Computed values

[r²SCAN] tantalum rhodium antimonide (Ta3Rh3Sb4) in I-43d (remark: without LO-TO splitting): highest phonon wavenumber at q = 0 (without LO–TO splitting) = 278 cm⁻¹
[r2SCAN+rVV10] Zr3SeS5 in Pnma (remark: without LO-TO splitting): highest phonon wavenumber at q = 0 (without LO–TO splitting) = 405 cm⁻¹
[HSEsol] RbLiMg7Te6Se2 in P3m1 (remark: without LO-TO splitting): highest phonon wavenumber at q = 0 (without LO–TO splitting) = 366 cm⁻¹
[r²SCAN] Mg2Si5O12 in C222 (remark: without LO-TO splitting): highest phonon wavenumber at q = 0 (without LO–TO splitting) = 1216 cm⁻¹
[r²SCAN] BaTiO(BO3)F in P1 (remark: without LO-TO splitting): highest phonon wavenumber at q = 0 (without LO–TO splitting) = 1248 cm⁻¹
[HSE06] BaC2O5 in C2/c (remark: without LO-TO splitting): highest phonon wavenumber at q = 0 (without LO–TO splitting) = 1727 cm⁻¹
[HSE06+D3] Sb8Se3S9 in P-1 (remark: without LO-TO splitting): highest phonon wavenumber at q = 0 (without LO–TO splitting) = 343 cm⁻¹
[r2SCAN0] rubidium platinum fluoride (Rb2PtF6) in P-3m1 (remark: without LO-TO splitting): highest phonon wavenumber at q = 0 (without LO–TO splitting) = 623 cm⁻¹